DFT results

trigonal Mo3TaTi2 (space group P3m1), (11-20) surface, t_film = 9.1 Å / r2SCAN+SOC (remark: doubtful: it includes the strain energy of another functional's geometry) / E_surf 2.5 J/m2
SmCuSi (space group P63/mmc), (11-20) surface, 4.1 Å film / PET-OMat-S (machine-learned potential) / E_surf 1.4 J/m2
hexagonal MoSc6As2 (space group P-62m), (10-10) surface, t_film = 12.6 Å / GGA-PBEsol / E_surf 1.1 J/m2
tetragonal Y8Ca (space group I4/mmm), (110) surface, t_film = 15.0 Å / r2SCAN+SOC (remark: doubtful: it includes the strain energy of another functional's geometry) / E_surf 1.1 J/m2